Calculated properties

rVV10 run on ordered GeS1.25Se0.75 (#6), same cell size and shape as Pt4S5Se3 finished: lowest optical-branch frequency at the BZ center (negative for an imaginary mode) = 45.98 cm-1